## YCo2B2 in No. 139, (103) face, no spin
r2SCAN meta-GGA results
work function: 3.91 eV

## Pm2RhSi3 in P6/mmm, (10-11) surface
r2SCAN meta-GGA results
work function: 3.21 eV

## D03 Fe3Ga, (331) face
DFT (PBEsol) results
work function: 4.50 eV

## BaSrCu2O4 in No. 123, (201) face
r2SCAN meta-GGA results
work function: 3.65 eV